BaAl2Te4 (space group P4/nbm, no. 125) (temperature: 300) was studied in Boltzmann equation in PET-MAD (on a structure that the potential relaxed and DFT didn't), where its MFP below which phonons contribute 50% of κ_lat at 300 K (ML potential, BTE) equals 19.9 nm.
CsPaS3 (space group Pm-3m, no. 221) (temperature: 300) was studied in Boltzmann equation in PET-OMat (on a structure that the potential relaxed and DFT didn't), where its MFP below which phonons contribute 50% of κ_lat at 300 K (ML potential, BTE) equals 14.1 nm.
BaTe2 (barium ditelluride) (space group I4/mcm, no. 140) (temperature: 300) was studied in Boltzmann equation in PET-MAD (on a structure that the potential relaxed and DFT didn't), where its MFP below which phonons contribute 50% of κ_lat at 300 K (ML potential, BTE) equals 12.9 nm.